Computed values

TaMnRuAl [F-43m, #216] was studied in PBE, where its net magnetic moment equals 0.24 μB/atom. Gd2FeIn8 [P4/mmm, #123] was studied in PBE+U, where its net magnetic moment equals 1.18 μB/atom. EuCO3 [R3m, #160] (under 3 GPa) was studied in PBE, where its net magnetic moment equals 1.40 μB/atom. A 2D slab of NiO was studied in LDA, where its net magnetic moment equals 0.46 μB/atom. Within PBE+D3(BJ), V2SSe3 [P-3m1, #164] is found to have a net magnetic moment of 0.28 μB/atom. Sc4FeAu9Si7 [P-6, #174] was studied in PBE, where its net magnetic moment equals 0.16 μB/atom. Within r2SCAN, LiNiNbO4 [P4322, #95] is found to have a net magnetic moment of 0.29 μB/atom. Co4OF6 [Ccce] was studied in PBE+U, where its net magnetic moment equals 0.00 μB/atom. CaCr3V4O12 [P-1] was studied in r2SCAN, where its net magnetic moment equals 0.80 μB/atom. Within PBE, Hf6V3W4P [P63/mmc] is found to have a net magnetic moment of 0.25 μB/atom. Within PBEsol, Mn3Fe3Sn2 [P-6m2, #187] (biaxial ε∥ = +0.5%, (0001) plane) is found to have a net magnetic moment of 1.39 μB/atom. MnRuCo2Pb2 [P-3m1, #164] (under uniaxial strain of -0.75% in the [1-100] direction) was studied in revPBE, where its net magnetic moment equals 0.94 μB/atom. Within LAK, Ba2RuNbO6 [P4/mmm, #123] (under uniaxial strain of +2% in the [110] direction) is found to have a net magnetic moment of 0.11 μB/atom. Within PW91, PtMn3 [Pm-3m, #221] (remark: not the ground state) is found to have a net magnetic moment of 0.60 μB/atom. Within LAK, MnFe4 [I4/mmm, #139] is found to have a net magnetic moment of 2.82 μB/atom. FeCoB2 [Pmc21] (+2.4% uniaxial strain along [001]) was studied in PBE, where its net magnetic moment equals 0.29 μB/atom. Within PBEsol, MgFeO3 [R-3] (+2% uniaxial strain along [0001]) is found to have a net magnetic moment of 0.40 μB/atom. Within PBE+U, Mg3CoCr8O16 [Cm, #8] is found to have a net magnetic moment of 0.11 μB/atom. Within PBEsol, TiNbCu3 [I4mm, #107] (+1.5% [110]/[001] shear strain) is found to have a net magnetic moment of 0.04 μB/atom. Within PBE, FePtPd3Ni3 [P-4m2] (+1.5% shear strain between [001] and [100]) is found to have a net magnetic moment of 0.80 μB/atom. Mn2AsCl [P4mm] was studied in PBEsol+SOC, where its net magnetic moment equals 0.00 μB/atom. Within LAK, MnSn2 [I4/mcm, #140] (biaxial ε∥ = -2.25%, (100) plane) is found to have a net magnetic moment of 0.84 μB/atom. Co5Cu [P-62m, #189] was studied in WC, where its net magnetic moment equals 1.33 μB/atom. Within WC, Co2AgCu2 [C2/m, #12] is found to have a net magnetic moment of 0.65 μB/atom.